{"formula": "β-NiMn", "case": "pressurized to 15 GPa", "xc": "PBEsol", "density of states within about 0.2 eV of the Fermi energy [states/eV per atom]": 0.844, "⟨vF⟩ [10⁵ m/s]": 3.387, "DOS spin polarization near EF [%]": -53.16, "largest atomic spin magnetic moment [Bohr magnetons]": 3.328, "free-carrier plasma energy averaged over all directions [eV]": 5.843, "unscreened plasma energy in the basal plane [eV]": 5.837}
{"formula": "trigonal W₂Hf₂Se₇Te", "sg": "#156", "case": "in the W₂Re₂Se₇Te lattice", "xc": "PBE+D3(BJ)", "average distance from each atom to its closest neighbor [angstrom]": 2.588, "Hf-site bond length averaged over the 6 nearest neighbours [angstrom]": 2.611}
{"formula": "AgBr", "sg": "F-43m", "experiment": "AgBr (phase not stated): smallest direct gap = 4.44 eV (4.2 K, exciton peak plus binding energy, optical absorption)", "xc": "GW (G0W0@PBE)", "calculated minimum vertical band gap [eV]": 2.413}
{"formula": "hexagonal HfSiC₂", "sg": "#186", "xc": "PBEsol", "conduction-band effective mass [m_0]": 0.31}
{"formula": "orthorhombic PbFe₂OS₂", "sg": "#59", "xc": "PBEsol", "calculated E_gap [eV]": 0.0}
{"formula": "monoclinic Mn₂FeAsO₇", "sg": "#8", "xc": "r²SCAN", "magnetic moment [μB per atom]": 1.2}
{"formula": "orthorhombic GeSi₃O₈", "sg": "#71", "case": "(001) plane strained biaxially by +0.75%", "xc": "PBEsol", "remark": "without LO-TO splitting", "highest Γ-point phonon frequency [cm-1]": 893}
{"formula": "GaAl5P3As3", "sg": "P3m1", "xc": "PBEsol", "ΔEf [eV atom⁻¹]": -0.5}
{"formula": "trigonal LiBS₂", "sg": "#156", "case": "-1% uniaxial strain parallel to [0001]", "xc": "r²SCAN", "directionally averaged hole effective mass (harmonic mean) [m_0]": 0.906}
{"formula": "tetragonal ZrOSe", "sg": "#129", "xc": "HSEsol", "calculated minimum vertical band gap [eV]": 1.194}
{"formula": "monoclinic TiPt₃Si₄", "sg": "#6", "case": "pressurized to 6 GPa", "xc": "WC", "density of states within about 0.2 eV of the Fermi energy [states/eV per atom]": 0.565}
{"formula": "orthorhombic Pb₃ZrSn₂O₉", "sg": "#25", "case": "(001) plane strained biaxially by -0.5%", "xc": "r²SCAN", "maximum first-shell O–neighbour separation r_max [angstrom]": 2.218, "strain along the (001) plane normal [%]": 0.472}
{"formula": "HfTiGe2Si2", "sg": "F222", "case": "-0.8% biaxial strain in the (010) plane", "xc": "PBE", "lattice constant a [angstrom]": 5.007, "lattice constant b [angstrom]": 8.670, "c-axis length [angstrom]": 8.840, "theoretical density [g/cm^3]": 7.405, "average distance from each atom to its closest neighbor [angstrom]": 2.630, "shortest Ti–X distance (X in the first shell) [angstrom]": 2.648}
{"formula": "rock-salt SrSe", "case": "-2.4% uniaxial strain parallel to [001]", "xc": "revPBE", "directionally averaged hole effective mass (harmonic mean) [m_0]": 0.446}
{"formula": "rhombohedral GaAlO₃", "sg": "#148", "case": "+1.2% uniaxial strain parallel to [0001]", "xc": "PET-OMAD-S (machine-learned potential)", "volume per atom [Å³/atom]": 9}
{"formula": "monoclinic Ga₄PAs₃", "sg": "#7", "case": "(010) plane strained biaxially by +2%", "experiment": "GaP0.25As0.75 (alloy, F-43m): electron mass = 0.15 m_e (5.7e+18 carriers per cm³, 300 K, n-type, reflectivity and Faraday rotation)", "xc": "PBEsol", "conduction-band effective mass [m_0]": 0.03}
{"formula": "tetragonal FeNi₃CuAl₃", "sg": "#99", "xc": "WC", "volume per atom [Å³/atom]": 12}
{"formula": "rhombohedral Co₃PtSi₄", "sg": "#146", "xc": "GFN1-xTB (tight binding)", "lowest zone-center optical phonon frequency (negative if imaginary) [cm-1]": 92.99}
{"formula": "BaCaNb2O6", "sg": "Fm-3m", "xc": "PBEsol", "theoretical density [g/cm^3]": 5.811, "average distance from each atom to its closest neighbor [angstrom]": 2.184, "lattice constant a [angstrom]": 8.067, "Ca-site bond length averaged over the 12 nearest neighbours [angstrom]": 2.852}
{"formula": "YAlO3", "sg": "R32", "case": "-3% uniaxial strain along [0001]", "xc": "HSE06@PBE", "calculated E_gap [eV]": 5.8}
{"formula": "tetragonal Pt₂CuIn", "sg": "#123", "case": "+2% uniaxial strain parallel to [100]", "xc": "PET-OMat-S (machine-learned potential)", "volume per atom [Å³/atom]": 16}
{"formula": "rhombohedral BiAlSe₃", "sg": "#167", "xc": "PBE", "remark": "doubtful", "density of states within about 0.2 eV of the Fermi energy [states/eV per atom]": 0.108}
{"formula": "orthorhombic Mg₃Mn₄O₇", "sg": "#71", "case": "-3.6% (100) biaxial strain, out-of-plane dimension fixed", "xc": "PET-OMat-S (machine-learned potential)", "E_strain [meV atom⁻¹]": 31.99, "average in-plane normal stress (+ tensile, − compressive) [GPa]": -14.28}
{"formula": "monoclinic GaY₅N₆", "sg": "#8", "xc": "PBE0@PBE", "calculated E_gap [eV]": 2.6}
{"formula": "Tl₂ClI", "case": "free-standing 2D crystal, in-plane εxx = εyy = +1.5%", "xc": "HSE06@PBE", "remark": "doubtful", "E_vac − E_CBM [eV]": 2.7}
{"formula": "AlN", "sg": "P63/mmc", "xc": "rev-vdW-DF2", "conduction-band effective mass [m_0]": 0.30}
{"formula": "CuAlGeSe4", "sg": "I-4", "case": "-1% biaxial strain in the (100) plane", "xc": "PBEsol", "conduction-band effective mass [m_0]": 0.50}
{"formula": "monoclinic LiCr₃O₂F₆", "sg": "#14", "xc": "PBE+U", "lattice constant a [angstrom]": 5.553, "lattice constant b [angstrom]": 4.644, "c-axis length [angstrom]": 10.29, "lattice parameter β (conventional cell) [°]": 96.40}
{"formula": "orthorhombic Fe₇Co", "sg": "#71", "case": "+1% (001) biaxial strain, out-of-plane dimension fixed", "xc": "PBEsol", "average distance from each atom to its closest neighbor [angstrom]": 2.427, "shortest Fe–X distance (X in the first shell) [angstrom]": 2.425, "maximum first-shell Fe–neighbour separation r_max [angstrom]": 2.445}
{"formula": "NbSiC2", "sg": "P3m1", "xc": "PBE", "density of states within about 0.2 eV of the Fermi energy [states/eV per atom]": 0.602, "⟨vF⟩ [10⁵ m/s]": 2.944}
{"formula": "trigonal AlB₃N₄", "sg": "#156", "xc": "PET-MAD-S 1.6 (machine-learned potential)", "volume per atom [Å³/atom]": 7}
{"formula": "monoclinic GaAl₃N₄", "sg": "#8", "xc": "MACE-MPA-0+D3(BJ) (machine-learned potential)", "volume per atom [Å³/atom]": 11}